Calculated properties

| Compound | System | Method | Remark | E(pre-reaction complex) − E(empty glass) − E(free molecule) [eV] |
|---|---|---|---|---|
| In2O3 glass | reaction In-O + H2 → In-H + H-O of one molecule with one In-O bond, for cleavage of one 2.05 Å bond chosen for its low final-state energy, with attack on In bound to 5 O and the leaving O bridging 3 In at 100° and 141° to the cleaved bond | r2SCAN+rVV10 | not checked against measurements; a learned potential made the glass; the search is unsure in glasses with a metal | 0.74 |